DFT results

gas-phase dissociation Co(allyl)(CO) → Co(CO) + allyl / r2SCAN-D4//ωB97X-D3(BJ) (remark: not checked against measurements) / BDE(0 K) 2.69 eV
gas-phase dissociation toluene → C7H7 (SMILES Cc1[c]cccc1) + H / ωB97M-V//ωB97X-D3(BJ) (remark: not checked against measurements) / BDE(0 K) 4.82 eV
reaction MoF₂Cl₂(g) → MoFCl₂(g) + F(g) / r2SCAN-D4//ωB97X-D3(BJ) (remark: not checked against measurements) / BDE(0 K) 4.83 eV
the gas-phase dissociation HfCl3(OtBu) → HfCl3 + OtBu / PBE0-D3(BJ)//ωB97X-D3(BJ) (remark: not checked against measurements) / BDE(0 K) 5.37 eV
gas-phase dissociation Co(acac) → Co + acac, acac: acetylacetonato / r2SCAN-D4//ωB97X-D3(BJ) (remark: not checked against measurements) / BDE(0 K) 3.86 eV
gas-phase dissociation SiH3(CH2Ph) → SiH3 + CH2Ph / ωB97M-V//ωB97X-D3(BJ) (remark: not checked against measurements) / BDE(0 K) 3.25 eV
gas-phase dissociation B(tBu)Cl2 → B(tBu)Cl + Cl / CCSD(T)//ωB97X-D3(BJ) (remark: not checked against measurements) / BDE(0 K) 5.19 eV
the gas-phase dissociation HNCO → NCO + H, parent molecule: isocyanic acid / B2GP-PLYP-D3(BJ)//ωB97X-D3(BJ) (remark: not checked against measurements) / BDE(0 K) 4.73 eV